DFT results

According to HSE06+SOC, positive charge carriers (holes) in scheelite-type HfSiO4 in I41/a, No. 88 has a Seebeck coefficient at 900 K and a carrier concentration of 1e+18 cm⁻³ of 850 uV/K, a Seebeck coefficient at 900 K and a carrier concentration of 1e+19 cm⁻³ of 652 uV/K, a Seebeck coefficient at 900 K and a carrier concentration of 1e+20 cm⁻³ of 453 uV/K and a Seebeck coefficient at 900 K and a carrier concentration of 1e+21 cm⁻³ of 258 uV/K.
According to DFT-r2SCAN, hexagonal Pt2Si (remark: has imaginary modes; without LO-TO splitting) has a highest Γ-point phonon frequency of 389 cm⁻¹.
At the r²SCAN+rVV10 level, rhombohedral YAgTeS in R-3m, No. 166 shows an averaged Ag self-IFC of 38 N/m, an averaged Y self-IFC of 115 N/m, an averaged Te self-IFC of 82 N/m and an averaged S self-IFC of 120 N/m.
According to DFT-r2SCAN, pyrochlore Cd2Nb2O7 (remark: has imaginary modes) has an optical dielectric constant of 5.84, a refractive index of 2.42, a double refraction of 0.000, a reflectance in the transparent region below the gap of 0.172, an electronic polarisability of 20.6 Å³ per formula unit and a maximum polar LO phonon wavenumber of 750 cm⁻¹.
According to DFT-r2SCAN, Er3CrS6 in Pnnm has an averaged Er self-IFC of 134 N/m, an averaged Cr self-IFC of 177 N/m and an averaged S self-IFC of 129 N/m.
According to DFT-r2SCAN, the O 1s photoelectron line of orthorhombic SrBi2Ta2O9 in Cmc21, No. 36 (reference: IrO2, in space group 136) has an electron binding energy with the valence band edge Ev taken as zero of 527.88 eV, a binding energy shift ΔEB of -2.12 eV, an initial-state core-level shift of -3.33 eV and a final-state part of the XPS binding energy shift of 1.21 eV.
At the DFT-r2SCAN level, BiVO4 in Pbcn (at 300 K) shows a median speed of the phonons responsible for heat conduction along the easiest heat-flow direction of 1.5 km/s and a median phonon lifetime (heat-carrying modes, κ_max direction) of 0.63 ps.
At the DFT-r2SCAN level, monoclinic PdGaTeO6 in C2/c, No. 15 shows a first moment of the normalized palladium partial phonon density of states of 201 cm⁻¹, a first moment of the normalized gallium partial phonon density of states of 234 cm⁻¹, a first moment of the normalized tellurium partial phonon density of states of 250 cm⁻¹ and a first moment of the normalized oxygen partial phonon density of states of 474 cm⁻¹.